According to DFT (PBE), a nanosheet of Bi2Sb2Te5Se has an energy of mixing from BiSbTe3 and BiSbSe3 as such sheets of 5.258 meV/atom.